First-principles data

CaV2O6 (space group C2/c)
functional: r²SCAN
strongest infrared line: 655 cm-1
strongest infrared line's intensity: 4609 km/mol
total infrared intensity: 9412 km/mol
highest polar longitudinal frequency: 1042 cm-1

BaAsF5 (space group P-1, No. 2)
functional: r²SCAN
strongest infrared line: 202 cm-1
strongest infrared line's intensity: 434 km/mol
total infrared intensity: 1947 km/mol
highest polar longitudinal frequency: 642 cm-1

disilver trioxide (Ag2O3) (space group Fdd2, No. 43)
functional: r²SCAN
strongest infrared line: 578 cm-1
strongest infrared line's intensity: 631 km/mol
total infrared intensity: 1650 km/mol
highest polar longitudinal frequency: 615 cm-1

Cs4PbCl6 (space group R-3c, No. 167)
functional: r2SCAN+rVV10 and r2SCAN
strongest infrared line: 124 cm-1
strongest infrared line's intensity: 423 km/mol
total infrared intensity: 1297 km/mol
highest polar longitudinal frequency: 187 cm-1

Mg3Fe2O7 (space group Cmc21, No. 36)
functional: r2SCAN+U and HSE06
strongest infrared line: 433 cm-1
strongest infrared line's intensity: 1200 km/mol
total infrared intensity: 12668 km/mol
highest polar longitudinal frequency: 739 cm-1

AlVO4 (space group P2/c)
functional: r²SCAN
strongest infrared line: 223 cm-1
strongest infrared line's intensity: 1697 km/mol
total infrared intensity: 9756 km/mol
highest polar longitudinal frequency: 871 cm-1

Ni(BF4)F (space group C2/c, No. 15)
functional: r2SCAN+U and HSE06
strongest infrared line: 1051 cm-1
strongest infrared line's intensity: 839 km/mol
total infrared intensity: 2844 km/mol
highest polar longitudinal frequency: 1175 cm-1

Ti2VO5 (space group C2/c, No. 15)
functional: r2SCAN+U and PBEsol+U
strongest infrared line: 444 cm-1
strongest infrared line's intensity: 2068 km/mol
total infrared intensity: 13190 km/mol
highest polar longitudinal frequency: 773 cm-1

C18H12N6O4Zn (space group C2)
functional: r2SCAN+rVV10 and r2SCAN
strongest infrared line: 1365 cm-1
strongest infrared line's intensity: 1623 km/mol
total infrared intensity: 7669 km/mol
highest polar longitudinal frequency: 3232 cm-1

lanthanum copper oxysulfide (LaCuOS) (space group P4/nmm, No. 129)
functional: r²SCAN
strongest infrared line: 314 cm-1
strongest infrared line's intensity: 1271 km/mol
total infrared intensity: 2772 km/mol
highest polar longitudinal frequency: 561 cm-1

copper aluminum telluride (CuAlTe2) (space group Pm, No. 6)
functional: r2SCAN+rVV10 and r2SCAN
strongest infrared line: 258 cm-1
strongest infrared line's intensity: 328 km/mol
total infrared intensity: 766 km/mol
highest polar longitudinal frequency: 356 cm-1

ZnBeS2 (space group Pna21, No. 33)
functional: r²SCAN
strongest infrared line: 526 cm-1
strongest infrared line's intensity: 352 km/mol
total infrared intensity: 1743 km/mol
highest polar longitudinal frequency: 605 cm-1

BiI3 (space group P-31m)
functional: r2SCAN+rVV10 and r2SCAN
strongest infrared line: 81 cm-1
strongest infrared line's intensity: 429 km/mol
total infrared intensity: 544 km/mol
highest polar longitudinal frequency: 151 cm-1

La2MgZnSe5 (space group Cmc21, No. 36)
functional: r²SCAN
strongest infrared line: 176 cm-1
strongest infrared line's intensity: 512 km/mol
total infrared intensity: 2937 km/mol
highest polar longitudinal frequency: 264 cm-1

Ba2V2Te2O11 (space group P21/m, No. 11)
functional: r²SCAN
strongest infrared line: 593 cm-1
strongest infrared line's intensity: 1734 km/mol
total infrared intensity: 12950 km/mol
highest polar longitudinal frequency: 993 cm-1

Tl2Nb6VCl18 (space group R-3, No. 148)
functional: r2SCAN+U and HSE06
strongest infrared line: 221 cm-1
strongest infrared line's intensity: 1028 km/mol
total infrared intensity: 4035 km/mol
highest polar longitudinal frequency: 350 cm-1

double perovskite Ba2InSbO6
functional: r²SCAN
strongest infrared line: 624 cm-1
strongest infrared line's intensity: 3158 km/mol
total infrared intensity: 7706 km/mol
highest polar longitudinal frequency: 715 cm-1

HfSnTe4 (space group Cmc21, No. 36)
functional: r2SCAN+rVV10 and r2SCAN
strongest infrared line: 155 cm-1
strongest infrared line's intensity: 147 km/mol
total infrared intensity: 628 km/mol
highest polar longitudinal frequency: 207 cm-1

Tl2AlF5 (space group Cmcm, No. 63)
functional: r²SCAN
strongest infrared line: 314 cm-1
strongest infrared line's intensity: 507 km/mol
total infrared intensity: 2261 km/mol
highest polar longitudinal frequency: 652 cm-1

zinc tantalate (ZnTa2O6) (space group P42/mnm, No. 136)
functional: r²SCAN
strongest infrared line: 204 cm-1
strongest infrared line's intensity: 3736 km/mol
total infrared intensity: 13900 km/mol
highest polar longitudinal frequency: 881 cm-1

Sm3MnAlS7 (space group P63, No. 173)
functional: r2SCAN and HSE06
strongest infrared line: 172 cm-1
strongest infrared line's intensity: 868 km/mol
total infrared intensity: 6052 km/mol
highest polar longitudinal frequency: 496 cm-1

vanadia (V2O5) (space group Fdd2, No. 43)
functional: r²SCAN
strongest infrared line: 679 cm-1
strongest infrared line's intensity: 4504 km/mol
total infrared intensity: 10123 km/mol
highest polar longitudinal frequency: 1105 cm-1

ZnTiO3 (space group Cmc21)
functional: r²SCAN
strongest infrared line: 212 cm-1
strongest infrared line's intensity: 1737 km/mol
total infrared intensity: 6692 km/mol
highest polar longitudinal frequency: 812 cm-1

RbLuS2 (space group R-3m, No. 166)
functional: r2SCAN+rVV10 and r2SCAN
strongest infrared line: 183 cm-1
strongest infrared line's intensity: 1025 km/mol
total infrared intensity: 1293 km/mol
highest polar longitudinal frequency: 301 cm-1

Rb2Zn(H2P2O7)2·2H2O (space group P-1, No. 2)
functional: r²SCAN
strongest infrared line: 2619 cm-1
strongest infrared line's intensity: 7995 km/mol
total infrared intensity: 34849 km/mol
highest polar longitudinal frequency: 3492 cm-1

scandium aluminate (ScAlO3) (space group P21/m, No. 11)
functional: r²SCAN
strongest infrared line: 497 cm-1
strongest infrared line's intensity: 995 km/mol
total infrared intensity: 4395 km/mol
highest polar longitudinal frequency: 905 cm-1

CaSi2B2O8 (space group P-1, No. 2)
functional: r²SCAN
strongest infrared line: 1030 cm-1
strongest infrared line's intensity: 1008 km/mol
total infrared intensity: 12783 km/mol
highest polar longitudinal frequency: 1268 cm-1

CsCeS2 (space group R-3m, No. 166)
functional: r2SCAN+rVV10 and HSE06
strongest infrared line: 171 cm-1
strongest infrared line's intensity: 1161 km/mol
total infrared intensity: 1470 km/mol
highest polar longitudinal frequency: 283 cm-1

MgMn2F6 (space group P42/mnm, No. 136)
functional: r2SCAN+U and HSE06
strongest infrared line: 412 cm-1
strongest infrared line's intensity: 481 km/mol
total infrared intensity: 2325 km/mol
highest polar longitudinal frequency: 546 cm-1

CaNi(CO3)2 (space group R-3, No. 148)
functional: r2SCAN+U and HSE06
strongest infrared line: 1411 cm-1
strongest infrared line's intensity: 6141 km/mol
total infrared intensity: 7778 km/mol
highest polar longitudinal frequency: 1574 cm-1

Ca3IrO6 (space group P21/c, No. 14)
functional: r2SCAN and PBEsol+U
strongest infrared line: 570 cm-1
strongest infrared line's intensity: 1684 km/mol
total infrared intensity: 10372 km/mol
highest polar longitudinal frequency: 692 cm-1

cesium hexafluorozirconate (Cs2ZrF6) (space group P-3m1, No. 164)
functional: r²SCAN
strongest infrared line: 491 cm-1
strongest infrared line's intensity: 1169 km/mol
total infrared intensity: 2268 km/mol
highest polar longitudinal frequency: 567 cm-1